{"compound": "low-density a-InGaZnO4 (ρ = 4.75 g/cm³)", "system": "O atom (bonded to 1 In and 3 Zn; 3.46 Å from the defect) at an O vacancy holding two H (charge +2; as one H on metal and a hydroxyl; the missing O was bonded to 2 In, 1 Ga and 1 Zn; nearest metals Zn at 2.0 Å, Ga at 2.1 Å, In at 2.6 Å, In at 2.7 Å and Ga at 3.3 Å)", "method": "HSE06 on r2SCAN geometries", "remark": "such values missed their lab check; a learned potential made the glass", "quadrupole coupling C_Q of ¹⁷O [MHz]": -1.80}